Calculated properties

Formula & Space group & System & expt. & Functional & Computed band gap [eV] \\
\hline
tetragonal RhZn₈ & I4/mmm, no. 139 & (100)-oriented surface, 8.2-Å-thick slab & - & DFT (r2SCAN) & 0.00 \\
PbMnBr4 & P2/m & - & - & DFT (LDA) & 1.91 \\
tetragonal SrMgAgSn₂ & I4̄m2, no. 119 & (100)-oriented surface, 6.9-Å-thick slab & - & hybrid DFT (HSE06) & 0.00 \\
rhombohedral Fe₂Co₃ & R3̄m, no. 166 & (0001)-oriented surface, 4.0-Å-thick slab & - & PBEsol+DMFT & 0.00 \\
monoclinic Al₆AsSb₅ & C2, no. 5 & (100)-oriented surface, 12.9-Å-thick slab & - & HSE12 & 1.48 \\
rhombohedral LiSbO₃ & R3̄c, no. 167 & (112̄0)-oriented surface, 5.2-Å-thick slab & - & DFT-PBEsol & 1.48 \\
monoclinic Hg₄TeSO₈ & P2, no. 3 & - & - & DFT-PBEsol & 1.12 \\
monoclinic LuScTaNbO₈ & P2, no. 3 & - & - & B3LYP & 5.60 \\
tetragonal Ta₃Ni₂ & I4/mmm, no. 139 & (110)-oriented surface, 6.7-Å-thick slab & - & hybrid DFT (HSE06) & 0.00 \\
rhombohedral CoPt₂Pd & R3̄m, no. 166 & (112̄0)-oriented surface, 4.1-Å-thick slab & - & hybrid DFT (HSE06) & 0.00 \\
tetragonal ordered In₀.₆Ga₀.₄P & I4̄m2, no. 119 & - & - & DFT (LDA) & 0.68 \\
CrSi2-type TaGe₂ & - & (112̄0)-oriented surface, 4.1-Å-thick slab & bulk TaGe2 (C40, P6222): band gap = 0 eV (a metal, no gap) & hybrid DFT (HSE06) & 0.00 \\